Crystal  Symmetry  Theory  Remark  Result
Cu2ZrTeSe2  C2/m  HSE06+SOC  -  undoped Seebeck coefficient (best conducting, 300 K) 452 μV/K; undoped Seebeck coefficient (best conducting, 600 K) 237 μV/K; undoped Seebeck coefficient (best conducting, 900 K) 152 μV/K; undoped Seebeck coefficient (second, 300 K) 701 μV/K; undoped Seebeck coefficient (second, 600 K) 406 μV/K; undoped Seebeck coefficient (second, 900 K) 317 μV/K
ordered YAgTe0.5Se1.5  Cm, #8  HSE06+SOC  -  undoped Seebeck coefficient (900 K) -13 μV/K
c-silicon  -  r2SCAN+SOC  The undoped crystal's own electrons and holes change the coefficient by 10 μV/K or more up to 10¹⁹ per cm³ at 900 K, and the second set's often at heavier doping and lower temperature too. Those values hang on the gap, and on giving electrons and holes the same relaxation time. r2SCAN usually makes a gap too narrow. HSE06 gives these bands a gap of 1.13 eV  undoped Seebeck coefficient (600 K) -55 μV/K; undoped Seebeck coefficient (900 K) -35 μV/K
La2Ag2O2TeSe  P4mm  r2SCAN+SOC  -  undoped Seebeck coefficient (a, 900 K) -101 μV/K; undoped Seebeck coefficient (c, 900 K) -752 μV/K
ThReB4  Cmmm, #65  HSE06+SOC  -  undoped Seebeck coefficient (a, 300 K) -6 μV/K; undoped Seebeck coefficient (a, 600 K) -11 μV/K; undoped Seebeck coefficient (a, 900 K) -15 μV/K; undoped Seebeck coefficient (b, 300 K) -1 μV/K; undoped Seebeck coefficient (b, 600 K) 0 μV/K; undoped Seebeck coefficient (b, 900 K) 1 μV/K
BaCaSi  Pnma, #62  r2SCAN+SOC  The undoped crystal's own electrons and holes change the coefficient by 10 μV/K or more up to 10¹⁹ per cm³ at 600 K and up to 10²⁰ at 900 K, and the second set's often at heavier doping and lower temperature too. Those values, of which some even have their sign reversed, hang on the gap, and on giving electrons and holes the same relaxation time. r2SCAN usually makes a gap too narrow. HSE06 gives these bands a gap of 0.68 eV  undoped Seebeck coefficient (300 K) -366 μV/K; undoped Seebeck coefficient (600 K) -217 μV/K; undoped Seebeck coefficient (900 K) -176 μV/K
YNbN2  P6_3/mmc, #194  HSE06+SOC  -  undoped Seebeck coefficient (a, 300 K) 432 μV/K; undoped Seebeck coefficient (a, 600 K) 223 μV/K; undoped Seebeck coefficient (a, 900 K) 146 μV/K; undoped Seebeck coefficient (c, 300 K) -699 μV/K; undoped Seebeck coefficient (c, 600 K) -451 μV/K; undoped Seebeck coefficient (c, 900 K) -362 μV/K
ordered AgTe0.5S0.5  Cmc2_1, #36  r2SCAN+SOC  The undoped crystal's own electrons and holes change the coefficient by 10 μV/K or more up to 10²⁰ per cm³ at 300 K, up to 10²⁰ at 600 K and up to 10²¹ at 900 K, and the second set's often at heavier doping and lower temperature too. Those values, of which some even have their sign reversed, hang on the overlap, and on giving electrons and holes the same relaxation time. r2SCAN can close a real gap. HSE06 gives these bands no gap  undoped Seebeck coefficient (a, 300 K) -2 μV/K; undoped Seebeck coefficient (a, 600 K) -1 μV/K; undoped Seebeck coefficient (a, 900 K) 2 μV/K; undoped Seebeck coefficient (b, 300 K) -18 μV/K; undoped Seebeck coefficient (b, 600 K) -32 μV/K; undoped Seebeck coefficient (b, 900 K) -41 μV/K
CuGeSiP3  Cm, #8  r2SCAN+SOC  The undoped crystal's own electrons and holes change the coefficient by 10 μV/K or more up to 10²⁰ per cm³ at 300 K, up to 10²⁰ at 600 K and up to 10²⁰ at 900 K, and the second set's often at heavier doping and lower temperature too. Those values, of which some even have their sign reversed, hang on the overlap, and on giving electrons and holes the same relaxation time. r2SCAN can close a real gap. HSE06 gives these bands a gap of 0.37 eV  undoped Seebeck coefficient (best conducting, 300 K) -5 μV/K; undoped Seebeck coefficient (best conducting, 600 K) -17 μV/K; undoped Seebeck coefficient (best conducting, 900 K) -27 μV/K; undoped Seebeck coefficient (second, 300 K) -83 μV/K; undoped Seebeck coefficient (second, 600 K) -51 μV/K; undoped Seebeck coefficient (second, 900 K) -36 μV/K
MoAl3  C2/m, #12  r2SCAN+SOC  The undoped crystal's own electrons and holes change the coefficient by 10 μV/K or more up to 10²⁰ per cm³ at 300 K, up to 10²¹ at 600 K and up to 10²¹ at 900 K, and the second set's often at heavier doping and lower temperature too. Those values, of which some even have their sign reversed, hang on the overlap, and on giving electrons and holes the same relaxation time. HSE06 gives these bands a gap of 0.09 eV  undoped Seebeck coefficient (best conducting, 300 K) -54 μV/K; undoped Seebeck coefficient (best conducting, 600 K) -69 μV/K; undoped Seebeck coefficient (best conducting, 900 K) -98 μV/K; undoped Seebeck coefficient (second, 300 K) -40 μV/K; undoped Seebeck coefficient (second, 600 K) -83 μV/K; undoped Seebeck coefficient (second, 900 K) -118 μV/K
BeSnAsP  I2_12_12_1, #24  HSE06+SOC  -  undoped Seebeck coefficient (a, 900 K) -100 μV/K; undoped Seebeck coefficient (b, 900 K) -157 μV/K; undoped Seebeck coefficient (c, 900 K) 559 μV/K
Ba4SrAu2O8  I4/mmm, #139  r2SCAN+SOC  -  undoped Seebeck coefficient (a, 900 K) -694 μV/K; undoped Seebeck coefficient (c, 900 K) 278 μV/K